DFT results

Formula	Symmetry	Theory	Calculated band gap [eV]	experiment
Co3PdPt4	Cmmm	DFT (r2SCAN)	0.00	-
NaAuCl6	C2/m	r2SCAN+rVV10	2.00	-
Fe5Co3	Pmmm	DFT (r2SCAN)	0.00	-
lithium calcium silicate (Li2CaSiO4)	I-42m	hybrid DFT (HSE06)	7.23	-
Ta3VS6	P6322	hybrid DFT (HSE06)	0.00	band gap 0 eV (metallic, no gap)
Zr6Co2Ga	Immm	DFT (r2SCAN)	0.00	-
FrTiBr3	C2/m	hybrid DFT (HSE06)	2.33	-
Pd2TeSe6	P-31m	hybrid DFT (HSE06)	0.00	-